Q: What does DFT-PBEsol give for RuPtS4 [Cmmm] (at 6 GPa)?
A: The maximum first-shell Ru–neighbour separation r_max is 2.307 angstrom and the relative change in volume ΔV/V0 is -3.763 %.

Task: estimate the DFT-PBEsol result for RuVO4 [P21/c] (-1% biaxial strain in the (001) plane).
Answer: maximum first-shell Ru–neighbour separation r_max 1.994 angstrom and relative change in the (001) interplanar spacing 0.939 %

Q: What does DFT-r2SCAN give for Ru3IrO8 [C2/m] (-0.75% biaxial strain in the (001) plane)?
A: The maximum first-shell Ru–neighbour separation r_max is 1.989 angstrom and the relative change in the (001) interplanar spacing is 1.107 %.

Q: What does DFT-PBEsol give for Ru2Ni [C2/m] (-1% biaxial strain in the (001) plane)?
A: The maximum first-shell Ru–neighbour separation r_max is 2.635 angstrom and the relative change in the (001) interplanar spacing is 0.927 %.

Task: estimate the DFT-PBEsol result for marcasite-type ruthenium diphosphide [Pnnm] (-1.5% biaxial strain in the (100) plane).
Answer: maximum first-shell Ru–neighbour separation r_max 2.355 angstrom and relative change in the (100) interplanar spacing 1.007 %

Task: estimate the DFT-r2SCAN result for Ta5NbRu6 [C2/m] (at 2 GPa).
Answer: maximum first-shell Ru–neighbour separation r_max 3.219 angstrom and relative change in volume ΔV/V0 -0.768 %

Task: estimate the DFT-PBE result for Ta3W2Ru5 [P2/m] (+2% biaxial strain in the (001) plane).
Answer: maximum first-shell Ru–neighbour separation r_max 3.122 angstrom and relative change in the (001) interplanar spacing -1.943 %

Q: What does DFT (LDA) give for RuNbO4 [Cmmm] (+2.4% uniaxial strain along [100])?
A: The maximum first-shell Ru–neighbour separation r_max is 1.992 angstrom and the mean lateral strain ε_lat is -0.580 %.